At the transition-state theory on r²SCAN+rVV10 level, HfCl4 adsorbed on a full inhibitor layer of 1-hexene (bound by BuCHCH2 → C6H11* + ½ H2; 3.4 per nm²) on bare W(110) surface (1.48 nm² surface unit cell) (remark: not checked against measurements; with estimated vibrations) shows a Arrhenius activation energy of molecular desorption (250 °C) of 0.41 eV, a log10 of the prefactor of molecular desorption in s⁻¹ (250 °C) of 16.5, a log10 of the rate constant of molecular desorption in s⁻¹ (150 °C) of 11.6 and a log10 of the rate constant of molecular desorption in s⁻¹ (250 °C) of 12.5.